LDA predicts that ScGe2SbSeS4 (Cm, no. 8) has an electron effective mass of 0.35 m_e.
PBEsol predicts that ordered Mg0.25Cd0.75S (P3m1, no. 156) (under uniaxial strain of +1.5% in the [0001] direction) has a static dielectric constant of 9.